1. BH2N(CH3)2* fragmentation step giving N(CH3)2* + BH2* on an Mo(321) slab: rev-vdW-DF2 (remark: not checked against measurements) reaction energy with each species adsorbed separately -0.59 eV
2. the reaction SiHF* → SiF* + H* on Si-terminated NiSi2(111): harmonic transition-state theory on RPBE//rev-vdW-DF2 lg(k_fwd/s⁻¹) at 200 °C 9.0, lg(k_fwd/s⁻¹) at 300 °C 9.7, lg(k_fwd/s⁻¹) at 400 °C 10.2, log10 of the reverse rate coefficient in s⁻¹ per surface site at 300 °C, for unit coverages of the reacting species 10.3
3. the gas-phase ion-pair formation e⁻ + In(OAc) → In⁺ + OAc⁻ + e⁻: B2GP-PLYP-D3(BJ)//ωB97X-D3(BJ) (remark: not checked against measurements) thermochemical reaction threshold ΔE(0 K) 6.96 eV
4. SiH3SiH2SiH2 on Si-terminated CoSi2(111) with 16.1 preadsorbed Si atoms per nm², 1.12 nm² cell: r2SCAN+rVV10//rev-vdW-DF2 (remark: the same calculation in rev-vdW-DF2 missed its lab check on clean surfaces) ΔE_form (ref. SiH4(g) and H2(g)) -0.93 eV